crystal & case & method & remark & log10 of the net rate per site in s⁻¹, ignoring competing reactions (150 °C) & log10 of the net rate per site in s⁻¹, ignoring competing reactions (250 °C) & log10 of the net rate per site in s⁻¹, ignoring competing reactions (350 °C) \\
\hline
amorphous SiO$_{2}$ with 4.1 OH/nm² & reaction O-[C3H9Si]* + ZrCl4 → O-ZrCl3* + [C3H9Si]Cl at a full inhibitor layer of (dimethylamino)trimethylsilane (bound by SiMe3(NMe2) + H* → SiC3H9* + C2H7N; 2.8 per nm²), lateral cell area 1.45 nm², under 10 Pa of gas & transition-state theory on ωB97M-V//r2SCAN+rVV10 & not checked against measurements; one patch of a glass that a learned potential made; the slab has a lower form; with estimated vibrations & -12.4 & -10.3 & -8.8 \\